## Ta-Cr-Ir compound Ta2CrIr [P4/mmm, #123], -3.6% biaxial strain in the (001) plane, other dimensions held
r²SCAN results
lowest optical phonon frequency at Γ (imaginary shown as negative): 122.7 cm-1

## Ag2CdSiS4 [Pmn21], +3.6% shear strain between [010] and [100]
r²SCAN results
lowest optical phonon frequency at Γ (imaginary shown as negative): 31.62 cm-1

## ordered Cu2Al0.5Ga0.5S3 [Cm, #8], +2.4% biaxial strain in the (001) plane
PET-OMAD-S (machine-learned potential) results
lowest optical phonon frequency at Γ (imaginary shown as negative): 61.18 cm-1

## YGaSe3 [P3m1]
rev-vdW-DF2 results
lowest optical phonon frequency at Γ (imaginary shown as negative): 38.42 cm-1

## barium yttrium zirconium oxide (Ba2YZrO6) [C2/m, #12], -1.2% biaxial strain in the (001) plane
MACE-MPA-0 (machine-learned potential) results
lowest optical phonon frequency at Γ (imaginary shown as negative): 32.75 cm-1

## ordered Hg0.25Cd0.75S0.5Te0.5 [P3m1, #156]
SevenNet-l3i5 (machine-learned potential) results
lowest optical phonon frequency at Γ (imaginary shown as negative): 20.80 cm-1

## Zr-Rh-Cu compound Zr4RhCu [Cmmm, #65]
HISS results
lowest optical phonon frequency at Γ (imaginary shown as negative): 90.99 cm-1

## cesium gold fluoride (CsAuF6) [R-3, #148], -1% biaxial strain in the (10-10) plane
r²SCAN results
lowest optical phonon frequency at Γ (imaginary shown as negative): 64.02 cm-1
mean electronic dielectric constant ε_∞: 2.461
zero-frequency electronic refractive index (directional average): 1.569

## In6AlAs6Sb [R3m, #160], at 4 GPa
GAM results
lowest optical phonon frequency at Γ (imaginary shown as negative): 21.32 cm-1

## lanthanum oxide (LaO2) [C2/m, #12]
WC results
lowest optical phonon frequency at Γ (imaginary shown as negative): 102.5 cm-1

## Fe-Zn-Cu compound FeZn2Cu [P4/mmm, #123]
HSE results
lowest optical phonon frequency at Γ (imaginary shown as negative): 116.2 cm-1

## ordered Ga0.75Al0.25As0.5Sb0.5 [Pmm2, #25], +1.6% biaxial strain in the (100) plane, other dimensions held
GGA-PBEsol results
lowest optical phonon frequency at Γ (imaginary shown as negative): 50.25 cm-1

## La-Au compound La3Au [P4/mmm, #123]
GGA-PBEsol results
lowest optical phonon frequency at Γ (imaginary shown as negative): 41.85 cm-1

## InAl2BN4 [P-42m, #111], +2.4% uniaxial strain along [001]
GGA-PBEsol results
lowest optical phonon frequency at Γ (imaginary shown as negative): 203.7 cm-1
lattice thermal conductivity at room temperature, averaged over x, y and z: 44.70 W/mK
lattice thermal conductivity perpendicular to the c axis at room temperature: 46.98 W/mK
κ_L,c(300 K): 40.14 W/mK
directionally averaged lattice thermal conductivity at room temperature without isotope scattering: 45.07 W/mK

## Pd-Cu compound PdCu2 [C2/m, #12]
PET-OMat-S (machine-learned potential) results
lowest optical phonon frequency at Γ (imaginary shown as negative): 105.7 cm-1

## Ba-Rh-Zn compound BaRh2Zn3 [P6/mmm, #191]
HSE results
lowest optical phonon frequency at Γ (imaginary shown as negative): 62.74 cm-1

## nickel silicide (Ni3Si) [Pm-3m, #221], +1% uniaxial strain along [110]
PET-OMAD-S (machine-learned potential) results
lowest optical phonon frequency at Γ (imaginary shown as negative): 199.9 cm-1

## CuAl2-type FeGe2, at 6 GPa
MACE-MPA-0 (machine-learned potential) results
lowest optical phonon frequency at Γ (imaginary shown as negative): 125.6 cm-1

## potassium strontium tin sulfide (K2SrSnS4) [I-42m, #121]
r2SCAN+D3(BJ) results
lowest optical phonon frequency at Γ (imaginary shown as negative): 70.57 cm-1
mean electronic dielectric constant ε_∞: 4.298
zero-frequency electronic refractive index (directional average): 2.073
birefringence (n_e − n_o): 0.070

## Ta-Pt compound TaPt [Pmma, #51]
HSE results
lowest optical phonon frequency at Γ (imaginary shown as negative): 49.47 cm-1

## CuInAl3GaSe8 [R3m]
GGA-PBEsol results
lowest optical phonon frequency at Γ (imaginary shown as negative): 65.82 cm-1

## ordered Mg0.5Zn0.5Lu [Fm-3m, #225]
WC results
lowest optical phonon frequency at Γ (imaginary shown as negative): 113.1 cm-1

## ordered Cd0.25Zn0.75S0.75Te0.25 [P3m1, #156]
GGA-PBEsol results
lowest optical phonon frequency at Γ (imaginary shown as negative): 37.30 cm-1

## Ga5Al3P8 [R3m]
PET-OMAD-S (machine-learned potential) results
lowest optical phonon frequency at Γ (imaginary shown as negative): 39.12 cm-1
lattice thermal conductivity at room temperature, averaged over x, y and z: 42.27 W/mK
lattice thermal conductivity perpendicular to the c axis at room temperature: 50.12 W/mK
κ_L,c(300 K): 26.57 W/mK
directionally averaged lattice thermal conductivity at room temperature without isotope scattering: 44.05 W/mK

## Cu3PSe4 [P-43m]
HSE03 results
lowest optical phonon frequency at Γ (imaginary shown as negative): 49.58 cm-1

## Cr-Mn-Ni compound CrMn2Ni [P4/mmm, #123], -0.75% uniaxial strain along [100]
r²SCAN results
remark: doubtful
lowest optical phonon frequency at Γ (imaginary shown as negative): 176.7 cm-1

## Y-Pd-Al compound YPd2Al3 [P6/mmm, #191], +3% biaxial strain in the (10-10) plane, other dimensions held
GGA-PBEsol results
lowest optical phonon frequency at Γ (imaginary shown as negative): 107.1 cm-1

## Hg2SeTe [P3m1], on the lattice of Cd2SeTe
r²SCAN results
lowest optical phonon frequency at Γ (imaginary shown as negative): 13.97 cm-1

## Ta-Sn-Pb compound Ta9Sn2Pb [C2/m, #12], -3.6% biaxial strain in the (100) plane
GGA-PBEsol results
lowest optical phonon frequency at Γ (imaginary shown as negative): 45.70 cm-1

## scandium aluminum nitride (Sc2AlN3) [C2/m, #12], on the lattice of Sc2GaN3
GGA-PBEsol results
lowest optical phonon frequency at Γ (imaginary shown as negative): 105.6 cm-1

## InAl2B2N5 [Imm2, #44], -3% uniaxial strain along [001]
MACE-MPA-0+D3(BJ) (machine-learned potential) results
lowest optical phonon frequency at Γ (imaginary shown as negative): 123.5 cm-1

## beta-Sn, +1.5% uniaxial strain along [100]
SevenNet-l3i5 (machine-learned potential) results
lowest optical phonon frequency at Γ (imaginary shown as negative): 42.08 cm-1